Computed values

Calculations on MnCu₄Au (space group Cmmm) with r²SCAN yield a field gradient Vzz (Au) of 2.65 ×10²¹ V/m² and a field gradient's asymmetry (Au) of 0.58. With r2SCAN+rVV10, we obtain for amorphous Ge₅Te₃₇Se₅₈ a formation energy of 0.053 eV/atom. With HSE, we obtain for PaSe₄Br₆ (space group P-1) a calculated band gap of 1.17 eV. Calculations on Rb₂AuBr (space group Cmcm) with r2SCAN+rVV10 yield a field gradient Vzz (Au) of 19.2 ×10²¹ V/m², a field gradient's asymmetry (Au) of 0.29, a quadrupole coupling size (Au) of 254 MHz and a highest NQR line (Au) of 129 MHz.